First-principles data

[PBEsol ΔSCF on r²SCAN geometries] InGaZnO4 (P2/m), Si on Ga's site next to Si on Ga's site, Ga and Zn ordered in rows, charge +2, atom: O with 1 Si at 1.66 Å, 1 Ga at 2.01 Å and 1 Zn at 2.12 Å, 1.7 Å from the defect (remark: such values missed their lab check): O 1s XPS chemical shift vs. the equivalent site in the defect-free crystal = 1.28 eV, O 1s BE shift referenced to the mean over O sites in the pristine host = 1.54 eV
[PBEsol ΔSCF on r²SCAN+rVV10 geometries] bare (-111) surface of monoclinic HfO2, O atom (bonded to C; 2.9 Å above the adsorbate-free surface's top heavy atom; one of 2 alike) of intact adsorbed Mo(CO)6, 0.76 nm⁻² coverage (remark: not checked against measurements): core-level O 1s binding-energy shift (relative to O bonded to C in gaseous hexacarbonylmolybdenum) = -1.59 eV
[HSE06 ΔSCF on r²SCAN geometries] low quartz (SiO2), As_Si–Ga_Si, charge 0, atom: O with 1 As at 1.65 Å and 1 Ga at 1.89 Å, 1.6 Å from the defect (remark: such values missed their lab check): change in oxygen 1s binding energy from its perfect-crystal value = 0.14 eV
[PBEsol ΔSCF on HSE06 geometries] nitrided SiO2 on Si(001), O atom (bonded to 2 Si at 1.63 to 1.64 Å with an angle of 142°; 3.2 Å from the defect's centre; 1.7 Å into the amorphous SiO2 from the interface) at a Si dangling bond (backed by three Si, a model of the Pb1 centre) (charge 0; spin moment 1 μB; 0.6 Å into the Si from the interface) in a stack (remark: atoms' shifts narrowly missed their lab check; one small model of the interface; the mean of any spin-split line): O 1s chemical shift relative to the same atom in the absence of the defect = -0.05 eV
[LAK ΔSCF on r²SCAN geometries] non-crystalline In–Ga–Zn oxide with [In]:[Ga]:[Zn] = 3:1:2, O atom (neighbours Zn at 2.00 Å (which has 4 O), Zn at 2.00 Å (4 O), Ga at 2.09 Å (5 O), In at 2.16 Å (6 O)), non-defective cell, melt-quench realization 1 (remark: not checked against measurements; a learned potential made the glass): XPS chemical shift ΔEb of the O 1s level relative to its mean in the defect-free film = -0.19 eV
[HSE06 ΔSCF on r²SCAN geometries] hafnon (HfSiO4), point defect N_O, charge -1, atom: O with 1 Si at 1.64 Å and 2 Hf at 2.06 to 2.30 Å, 2.5 Å from the defect (remark: such values missed their lab check): change in oxygen 1s binding energy from its perfect-crystal value = -0.73 eV
[HSE06 ΔSCF on r²SCAN+rVV10 geometries] clean Si(100)-p(2×2) surface with asymmetric dimers, O atom (bonded to C and Ti; one of 2 alike) of intact adsorbed Ti(OMe)4, 0.85 nm⁻² coverage (remark: not checked against measurements; less sure, as electrons probably drifted into a level that the hole pulls down): core-level O 1s binding-energy shift (relative to O bonded to C and Ti in gaseous Ti(OMe)4) = -0.18 eV
[HSE06 ΔSCF] amorphous Al2O3 film on amorphous InGaZn4O7, O atom (bonded to 3 Zn at 1.91 to 2.06 Å and 1 In at 2.15 Å; 4.7 Å from the defect's centre; 2.8 Å into the amorphous InGaZn4O7 from the interface) at Si on Zn's site with added H (charge +1; 2.6 Å into the amorphous InGaZn4O7 from the interface) in a stack (remark: atoms' shifts narrowly missed their lab check; one small model of the interface; includes a wider rearrangement of the stack): O 1s chemical shift relative to the same atom in the absence of the defect = 0.36 eV